formula & space group & system & experimental value & method & remark & result \\
\hline
HgO & P3221 & - & HgO (Pnma): band gap = 2.21 eV (300 K) & evGW0@r2SCAN & - & calculated band gap 2.32 eV \\
Cs5K3S2Se2 & Cm & - & - & DFT-PBEsol & - & static dielectric constant 7.1 \\
Cd4SeSPo2 & I-4 & - & - & PET-MAD-S 1.6+D3(BJ) (machine-learned potential) & without LO-TO splitting & highest zone-center phonon 252 cm⁻¹ \\
BaSrTe$_2$ & P4/mmm & -2% strain applied along the [001] axis & - & WC & - & calculated smallest direct gap 1.775 eV \\
CrTi$_4$ & I4/m & (001) biaxial strain, ε$_∥$ = +3%, ε$_⊥$ = 0 & - & DFT-PBEsol & - & mean distance to the nearest neighbour 2.575 Å; shortest distance from Cr to its first shell of neighbours 2.575 Å; longest distance from Cr to its first shell of neighbours 2.575 Å \\
Hg$_2$MgSe$_4$Zn & R3m & +1.6% strain applied along the [0001] axis & - & HISS+SOC & - & volume 26.6 Å³ per atom \\
PdPtSb$_2$ & P$\bar{3}$m1 & - & - & r2SCAN+rVV10 & - & volume 20.5 Å³ per atom \\
GeLi$_2$PbS$_3$Se & Cm & +2% equibiaxial strain in (010) & - & HISS & - & calculated smallest direct gap 3.299 eV \\
Ba2AuAs & R-3m & - & - & DFT-r2SCAN & - & density 5.983 g/cm³; mean distance to the nearest neighbour 3.313 Å; lattice constant a 4.815 Å; lattice constant c 22.67 Å; shortest distance from Au to another atom 3.466 Å \\
Ag2InGaF6 & C2/m & - & - & DFT-PBEsol & doubtful: two programs disagree under PBEsol & hole mass (harmonic mean over directions) 1.024 m_e \\
B2NP & P-4m2 & +3% biaxial strain in the (110) plane, other dimensions held & - & evGW0@r2SCAN & - & calculated smallest direct gap 2.482 eV \\
trilithium arsenide (Li$_3$As) & Pm$\bar{3}$n & lattice fixed to that of Li$_3$P & - & DFT-PBEsol & without LO-TO splitting & highest zone-center phonon 598 cm⁻¹ \\
Li$_2$O$_6$OsSr & Fm$\bar{3}$m & - & - & DFT-r2SCAN & - & formation energy -1.51 eV per atom \\
CuMgTiZn & F$\bar{4}$3m & under an applied pressure of 15 GPa & - & DFT-PBEsol & without LO-TO splitting & highest zone-center phonon 345 cm⁻¹ \\
Mg$_3$STe$_2$ & P$\bar{3}$m1 & - & - & DFT-r2SCAN & - & electron effective mass 0.27 electron masses \\
CNS$_2$Y$_4$ & P2/m & - & - & DFT-HSE06 & - & density of states within about 0.2 eV of the Fermi level 0.194 states/eV per atom \\